CuCoF4 [Cmmm] was studied in r2SCAN+U, where its Cu 3d orbital occupancy per atom equals 9.1, its Cu 3d-band center vs. VBM (occupied states) equals -2.40 eV, its Co 3d orbital occupancy per atom equals 7.1, its Co 3d-band center vs. VBM (occupied states) equals -2.94 eV, its F 2p orbital occupancy per atom equals 5.7 and its F 2p-band center vs. VBM (occupied states) equals -4.88 eV.
Ca2Cd3O5 [C2/m] was studied in r²SCAN, where its energy spacing of the two uppermost valence bands equals 0.00 eV.